Simulation summary

Calculations on Co3NiCu8 (P3m1) with DFT (r2SCAN) yield a bulk modulus B0 of 176 GPa.
Calculations on Pb2HfO4 (I4/mmm) with DFT (r2SCAN) yield a bulk modulus B0 of 45 GPa.
With DFT (r2SCAN), we obtain for a (102) slab of Ir2 P1 Tb1 (#14) an electron work function of 3.98 eV.
Calculations on Ba2 O8 Si3 (#14) with DFT (r2SCAN) yield an EST (hole) of 1.21 eV, a hole polaron level depth (ε_pol − E_VBM) of 2.69 eV and a depth of the small hole polaron state localised on oxygen of 2.69 eV.
Calculations on Ta1 Te2 (#160) with r²SCAN+D4 yield a shear modulus of 23 GPa and a tensile modulus of 56 GPa.
Calculations on the (001) surface of KIr4GaAl2Ge (P4/nmm) with DFT (r2SCAN) yield a specific surface energy of 0.08 J/m2.
Calculations on NaBa8Cu3(AsO4)7(SO4) (P1) with r²SCAN+U yield a bulk modulus B0 of 55 GPa.
With DFT (PBEsol), we obtain for Ge3 Pr3 Sm2 (#193) a mass density of 7.20 g/cc, an energy relative to competing phases of 3 meV/atom and a total density of states (TDOS) at EF of 1.04 per eV per atom.
Measurements on Ge1 S1 (Pnma) find a formation enthalpy of -69 kJ/mol (298 K). Calculations on Ge1 S1 (#11) with r²SCAN+D4 yield a ΔHf of -0.27 eV/atom.
With DFT (r2SCAN), we obtain for Hg1 In1 K1 Rb2 S3 Te1 (#14) a ΔHf of -1.04 eV/atom.
In the lab, BeSe (F-43m) shows a band gap of 4.2 eV. With hybrid DFT (HSE06), we obtain for wurtzite BeSe a computed band gap Eg of 4.09 eV.
Calculations on Cu1 N1 Ni5 Zn2 (#123) with DFT (r2SCAN) yield a mass density of 8.67 g/cc, an energy relative to competing phases of -1 meV/atom, a cohesive energy of 4.04 eV/atom and a total density of states (TDOS) at EF of 0.41 per eV per atom.
Experiment gives Cu2 O1 (phase not stated) a density of 6 g/cm³ (cubic crystals). Calculations on Cu2 O1 (#12) with r²SCAN+U+rVV10 yield a mass density of 6.33 g/cc.
Calculations on a Be-for-Al substitution in Al1 Cl7 S1 (#7) with the study of a defect (r²SCAN+rVV10, against HSE06's band edges) yield a defect formation energy for a midgap Fermi level, minimized over the allowed atomic chemical potentials of 0.85 eV.
Calculations on Cu3 S2 Se2 Ta1 (#31) with DFT (r2SCAN) yield a ΔHf of -0.56 eV/atom.
With DFT (r2SCAN), we obtain for As2 Be1 Si1 (#26) a magnetic moment per atom of 0.00 μB/atom.
With DFT (PBEsol), we obtain for Hf1 O3 Pb1 (#62) a shear modulus of 76 GPa and a tensile modulus of 199 GPa.
With DFT (r2SCAN), we obtain for La3Pd4Sb4 (Immm) a ΔHf of -1.09 eV/atom.
With r²SCAN+rVV10, we obtain for a (112) slab of Rh2 Sc1 Te2 Y1 (#115) (remark: about 0.3 eV more on a face of like energy) a depth of the conduction band minimum below the vacuum level in semilocal DFT of 2.73 eV and an E_vac − E_VBM (semilocal DFT) of 3.49 eV.
With hybrid DFT (HSE06), we obtain for YAcO3 (Pnma) an average volume per atom of 15.9 Å³/atom.
With DFT (r2SCAN), we obtain for N3 O6 Rb2 Zr6 (#193) a shear modulus of 60 GPa and a tensile modulus of 153 GPa.
With DFT (r2SCAN), we obtain for Lu2 O8 S1 Si1 (#119) a mass density of 6.37 g/cc, an energy relative to competing phases of -2 meV/atom and a cohesive energy of 6.21 eV/atom.
With the study of adsorption in BEEF-vdW (on RPBE's structures), we obtain for the (001) surface of Hf4Al3Ge5 (Pmm2) (slab: large) a BEEF-vdW ensemble uncertainty in the H adsorption energy of 0.07 eV, a BEEF-vdW ensemble uncertainty in the S adsorption energy of 0.15 eV and a BEEF-vdW ensemble uncertainty in the adsorption energy difference between H and S of 0.18 eV.
Experiment gives O4 S1 Sr1 (celestine, Pnma) a density of 3.91 g/cm³. Calculations on O4 S1 Sr1 (#19) with hybrid DFT (HSE06) yield a computed smallest direct band-gap energy Eg,dir of 7.44 eV and a mass density of 3.53 g/cc.